Q: What does GGA-PBEsol give for B3SbAs2 (space group Imm2)?
A: The volume is 15 Å3/atom.

Q: What does PET-MAD-S 1.6 (machine-learned potential) give for PdPt3GeSi3 (space group Pm)?
A: The shear sound speed (polycrystalline) is 2.224 km s⁻¹ and the ΘD (elastic) is 298.9 K.

Task: estimate the PBE+D3(BJ) result for MgCdZn2Te4 (space group Cm).
Answer: CBM effective mass 0.09 mₑ

Q: What does MACE-MPA-0 (machine-learned potential) give for MoCr2Ge6 (space group C222)?
A: The volume is 15 Å3/atom.

Q: What does GGA-PBE give for CoNiCuSn (space group P21/m)?
A: The volume is 13 Å3/atom.

Q: What does r²SCAN give for a (110)-oriented KCl surface (20.3 Å film)?
A: The surface energy γ is 0.3 J/m^2.
Experiment gives KCl (Fm-3m) a mean surface energy of 0.11 J/m² (298 K).

Q: What does GGA-PBEsol give for P substituting for S in a sheet of MoS2 (7.14% P)?
A: The work function is 5.9 eV.

Q: What does DFT-LDA give for a (11-20)-oriented CuPt-ordered In0.5Al0.5P surface (space group R3m) (8.0 Å film)?
A: The electron affinity is 4.3 eV.

Q: What does HSE give for PbGeSSe (space group Pmn21) (remark: doubtful: the step to a band edge, which was taken from another method's bands, may not hold here)?
A: The computed band gap Eg is 0.6 eV.

Q: What does DFT-LDA give for neutral Ge on the Si site (4-fold site) in Si2CGe (space group R3m) (28-atom cell, from the pure elements)?
A: The formation enthalpy is 0.5 eV.

Q: What does GGA-PBEsol give for a neutral Al vacancy (site 2 of 2) in Al2BAs3 (space group P3m1) (24-atom cell)?
A: The computed energy gap between occupied and unoccupied states is 0.000 eV.

Q: What does SevenNet-0 (machine-learned potential) give for Ba replacing K in ordered K0.5Li0.5TaO3 (space group R3) (1 in 4)?
A: The substitution energy E_sub is -1.7 eV.

Q: What does LAK give for a (11-20)-oriented TlBiSe2 surface (space group R-3m) (10.8 Å film)?
A: The electron affinity is 4.2 eV.

Q: What does HSE give for As replacing S (site 1 of 2) in a sheet of Hf3S5Se (20% As)?
A: The computed largest gap near EF is 0.985 eV and the computed energy gap between occupied and unoccupied states is 0.000 eV.

Task: estimate the optB88-vdW result for a (0001) film of Fe3Sn (about 8 Å thick, with Ge for the outermost Sn).
Answer: near-Fermi-level density of states (DOS, window half-width ≈ 0.2 eV) 0.748 states/eV per atom, spin polarization near the Fermi level -25.52 % and maximum site-projected spin moment 2.527 μ_B

Task: estimate the DFT-LDA result for ordered SnSe0.875S0.125 (space group Cm) (remark: doubtful: it includes the strain energy of another functional's geometry).
Answer: SnS–SnSe mixing energy (Pnma endmembers as reference) 2.813 meV per atom